Crystal, Symmetry, System, Functional, Remark, Result, experiment
lanthanum nickel oxide La2Ni2O7, #227, -, r²SCAN+rVV10, -, volume 12.0 Å³ per atom, -
K7Ag5Sb4O16, #3, -, r²SCAN, -, electron effective mass 0.47 electron masses, -
Ge2ZrSnO6, #123, -, DD-PBE0, -, onset of strong absorption (10 per μm) 3.519 eV; reflectance at 589 nm 21.46 %; refractive index at 589 nm 2.726; extinction coefficient at 589 nm 0.000; refractive index at 193 nm 1.292; extinction coefficient at 193 nm 1.926, -
Hf4NbGa3 intermetallic, #139, same cell size and shape as Ti4NbGa3, r²SCAN, -, reflectance at 589 nm 60.70 %; refractive index at 589 nm 5.111; extinction coefficient at 589 nm 3.830; refractive index at 193 nm 1.380; extinction coefficient at 193 nm 2.281, -
lanthanum niobium oxide La3NbO7, #62, -, HISS, -, calculated band gap 5.18 eV, La3NbO7 (phase not stated): band gap = 3.9 eV (powder)
MnCoIn intermetallic, #107, -, r²SCAN, -, volume 15.2 Å³ per atom, -
CrMoN2, P4/mmm, at 6 GPa, GGA-PBEsol, -, change in volume -1.844 %, -
zinc gallium oxide (ZnGa2O4), #63, -, r²SCAN, -, volume 9.5 Å³ per atom, -
cadmium zinc telluride Cd3Zn2Te5, #119, -, LDA, -, bulk modulus 54 GPa, -
strontium iron copper oxide Sr2FeCuO4, #12, pressure: 4.5 GPa, HISS, -, magnetic moment 0.00 μB per atom, -
tin lead arsenide SnPbAs2, #160, under +1.2% shear between [11-20] and [1-100], LDA, -, density of states within about 0.2 eV of the Fermi level 0.464 states/eV per atom; mean Fermi velocity 7.770 10⁵ m/s, -
KNaLiAg3P2, #160, same cell size and shape as KNaLiAu3P2, GGA-PBEsol, doubtful, reflectance at 589 nm 39.50 %; extinction coefficient at 589 nm 1.838, -